Compound	Symmetry	Theory	Calculated largest E_g near the Fermi energy [eV]	Calculated gap between the highest occupied and lowest unoccupied levels [eV]
In2Ga4BP7	Cm	HSE06	1.468	1.468